Within DD-PBE0 on HSE06 geometries, Re on Si's site in diamond cubic Si (Fd-3m) (charge 0, spin 1/2, about D2d symmetry, nucleus: Si with 4 Si at 2.35 to 2.36 Å, 4.52 Å from the atom with the most spin, mean of 4 alike) (remark: a mean over unlike nuclei or directions) is found to have a net unpaired spin inside the atomic Voronoi polyhedron of 0.001 electrons. A F–vacancy defect pair (FO–VO) in monoclinic hafnium dioxide (P2_1/c) (charge -2, spin 1/2, on the O site with 4 Hf at a mean 2.20 Å and the O site with 3 Hf at a mean 2.08 Å, about C1 symmetry, nucleus: Hf with 6 O at 2.13 to 2.32 Å, 3.17 Å from the atom with the most spin) was studied in PBEsol on HSE06 geometries, where its net unpaired spin inside the atomic Voronoi polyhedron equals 0.163 electrons. As on Si's site next to a vacancy of C in 4H-SiC (P63mc) (4H polytype, charge +2, spin 1/2, on the hexagonal site of C and the hexagonal site of Si, about C3v symmetry, nucleus: Si with 4 C at 1.88 to 1.91 Å, 6.16 Å from the atom with the most spin, mean of 3 alike) was studied in DD-PBE0 on HSE06 geometries, where its net unpaired spin inside the atomic Voronoi polyhedron equals 0.008 electrons. A Sn–vacancy defect pair (SnSi–VO) in alpha-quartz silicon dioxide (charge -1, spin 1/2, about C1 symmetry, nucleus: Si with 3 O at 1.63 to 1.64 Å, 2.7 Å from the atom with the most spin) was studied in DD-PBE0 on HSE06 geometries, where its net unpaired spin inside the atomic Voronoi polyhedron equals 0.309 electrons. Interstitial Fe in beta-Si3N4 (P63/m) (charge -2, spin 1, about Cs symmetry, nucleus: Si with 4 N at 1.80 to 1.82 Å and 1 Fe at 2.42 Å, 2.42 Å from the atom with the most spin) was studied in r²SCAN on HSE06 geometries, where its net unpaired spin inside the atomic Voronoi polyhedron equals -0.044 electrons.